Computed values

- CaCo₂GeSi (I4mm), tin dopant on a silicon site, 1 of 5 replaced: optB86b-vdW (remark: doubtful: it includes the strain energy of another functional's geometry) substitution energy 1.33 eV
- ordered Cd₀.₇₅Zn₀.₂₅Se₀.₇₅Te₀.₂₅ (Pm), indium dopant on a zinc site, 1 of 4 replaced: DFT-HSE06 substitution energy 1.46 eV
- AsGa₆P₅ (P31m), tin dopant on a phosphorus site (site 2 of 2), 1 of 15 replaced: SevenNet-0 (machine-learned potential) substitution energy 1.27 eV
- As₃Ga₆NP₂ (Pm), indium dopant on a gallium site (site 6 of 6), 1 of 12 replaced: DFT-PBEsol substitution energy 0.74 eV
- NbO₈TiW₂ (Pmm2), palladium dopant on a tungsten site (site 2 of 2), 1 of 4 replaced: DFT-r2SCAN substitution energy -0.57 eV
- MoN₃Sr (P1), arsenic dopant on a nitrogen site (site 4 of 6), 1 of 18 replaced: DFT-PBEsol substitution energy 2.47 eV
- Ag₂AsBaBi (P4/nmm), rubidium dopant on a barium site, 1 of 8 replaced: DFT (LDA) (remark: doubtful: it includes the strain energy of another functional's geometry) substitution energy 1.69 eV
- Cu₂PdSn₂ (P-6m2), lithium dopant on a palladium site, 1 of 6 replaced: DFT-PBEsol substitution energy 0.45 eV
- IrNi₂Rh (I-4m2), palladium dopant on a rhodium site, 1 of 9 replaced: DFT-HSE06 (remark: doubtful: it includes the strain energy of another functional's geometry) substitution energy 0.55 eV
- cubic SZn, iridium dopant on a zinc site, 1 of 16 replaced: DFT-HSE06 (remark: doubtful: it includes the strain energy of another functional's geometry) substitution energy 3.34 eV
- AsB₃In₃P₅ (P3m1), gallium dopant on a boron site (next to 3 As and 1 P), 1 of 9 replaced: DFT-HSE06 substitution energy -1.39 eV
- Ag₂LaMg (P6₃/mmc), indium dopant on a silver site, 1 of 16 replaced: PET-OMAD-S (machine-learned potential) substitution energy -0.48 eV